Calculated properties

## SnGe₅S₂Te₄ (Cm)
LAK results
remark: doubtful: it includes the strain energy of another functional's geometry
ΔEf: -0.03 eV per atom

## Zn₃CdSe₃Te (R3m)
LDA results
ΔEf: -0.56 eV per atom